Simulation summary

PBE run on Ag3 Bi2 S6 Sb1 (P-3m1, #164) finished: ΔE_f = -0.21 eV atom⁻¹
r2SCAN run on Hf2 S1 Se5 Zr1 (P3m1, #156) (remark: doubtful: it includes the strain energy of another functional's geometry) finished: ΔE_f = -1.60 eV atom⁻¹
MS2 run on Al2 Ba3 Pb2 (Immm, #71) (remark: doubtful: it includes the strain energy of another functional's geometry) finished: ΔE_f = -0.50 eV atom⁻¹
PET-OMat-S (machine-learned potential) run on Cu1 Se2 Zn1 (R3m, #160) finished: ΔE_f = -0.39 eV atom⁻¹
LDA run on C2 Pt1 Rb2 (P-3m1, #164) (remark: doubtful: it includes the strain energy of another functional's geometry) finished: ΔE_f = -0.01 eV atom⁻¹
MACE-MPA-0 (machine-learned potential) run on Pt2PAsSe6 (Cm) (remark: doubtful: it includes the strain energy of another functional's geometry) finished: ΔE_f = -0.16 eV atom⁻¹
PET-OMat-S (machine-learned potential) run on C3 Tl4 (R-3m, #166) finished: ΔE_f = 1.55 eV atom⁻¹
vdW-DF-C09 run on Ag1 Ir6 Ni1 (P-6m2, #187) (remark: doubtful: it includes the strain energy of another functional's geometry) finished: ΔE_f = 0.35 eV atom⁻¹
PBE run on LiHS (Pcca) finished: ΔE_f = -0.78 eV atom⁻¹ [expt.: LiHS (phase not stated): formation enthalpy -254.4 kJ/mol, or -0.8789 eV/atom]
SCAN run on N5 Nb1 Ti4 (R-3m, #166) (remark: doubtful: it includes the strain energy of another functional's geometry) finished: ΔE_f = -1.79 eV atom⁻¹
optB88-vdW run on Ge1 Sb2 Se2 Te2 (Pmm2, #25) finished: ΔE_f = -0.08 eV atom⁻¹
PBEsol run on C3 Si2 Sn3 (P3m1, #156) finished: ΔE_f = 0.74 eV atom⁻¹
PBEsol run on O8 P2 Pb3 (C2, #5) finished: ΔE_f = -1.96 eV atom⁻¹ [expt.: O8 P2 Pb3 (C2/c): formation enthalpy -620.3 kcal/mol, or -2.069 eV/atom (single crystal, 298 K)]
PBE run on Ni1 Ru1 Si2 V2 (R3m, #160) (remark: doubtful: it includes the strain energy of another functional's geometry) finished: ΔE_f = -0.37 eV atom⁻¹
PBEsol run on Ge1 Hf1 N8 Si4 (I-4, #82) finished: ΔE_f = -1.02 eV atom⁻¹
LDA run on Ag2 Al1 Co2 Sb1 (P3m1, #156) (remark: doubtful: it includes the strain energy of another functional's geometry) finished: ΔE_f = 0.17 eV atom⁻¹
PET-OMAD-S+D3(BJ) (machine-learned potential) run on As2 B4 In1 N3 (Cm, #8) finished: ΔE_f = -0.14 eV atom⁻¹
LAK run on K2PtCl6-type Rb2WCl6 (remark: doubtful: it includes the strain energy of another functional's geometry) finished: ΔE_f = -1.64 eV atom⁻¹ [expt.: formation enthalpy -1429 kJ/mol (single crystal, 298 K)]
PBE run on Al3 O6 Y1 (R3, #146) finished: ΔE_f = -3.08 eV atom⁻¹
PET-OMAD-S (machine-learned potential) run on S2 Zr1 (P42/nmc, #137) finished: ΔE_f = -1.41 eV atom⁻¹ [expt.: S2 Zr1 (α, P-3m1): formation enthalpy -577.39 kJ/mol, or -1.9948 eV/atom (298 K)]
PET-OMat-S (machine-learned potential) run on Co8 Ir1 Ta2 Ti1 (Cm, #8) finished: ΔE_f = -0.29 eV atom⁻¹
MACE-MPA-0 (machine-learned potential) run on ordered Ga0.5Al1.5O3 (R32, #155) finished: ΔE_f = -2.86 eV atom⁻¹
SCAN run on TiVO4 (Imm2) (remark: doubtful: it includes the strain energy of another functional's geometry) finished: ΔE_f = -3.02 eV atom⁻¹
WC run on alpha′-Ag3In (Pm-3m) finished: ΔE_f = -0.04 eV atom⁻¹
PET-MAD-S 1.6 (machine-learned potential) run on Al4 Nb1 Ti1 (Amm2, #38) finished: ΔE_f = -0.44 eV atom⁻¹
PBEsol run on SiGe3 (P63mc) (remark: doubtful: it includes the strain energy of another functional's geometry) finished: ΔE_f = 0.03 eV atom⁻¹
PET-OMat-S (machine-learned potential) run on B2 MnNi (Pm-3m, #221) (remark: not the ground state) finished: ΔE_f = -0.07 eV atom⁻¹
LDA run on Cl4 N4 Sn1 Ti3 (Cmm2, #35) (remark: doubtful: it includes the strain energy of another functional's geometry) finished: ΔE_f = -1.45 eV atom⁻¹
MS2 run on half-Heusler VFeSb finished: ΔE_f = -0.23 eV atom⁻¹
PBE run on Hf2VNb3N6 (P3m1) (remark: doubtful: it includes the strain energy of another functional's geometry) finished: ΔE_f = -1.30 eV atom⁻¹
PBE run on ordered Cd0.5Zn0.5O (Pmn21, #31) finished: ΔE_f = -1.19 eV atom⁻¹
PBE+D3(BJ) run on Li4 N2 Sr1 (I41/amd, #141) (remark: doubtful: it includes the strain energy of another functional's geometry) finished: ΔE_f = -0.57 eV atom⁻¹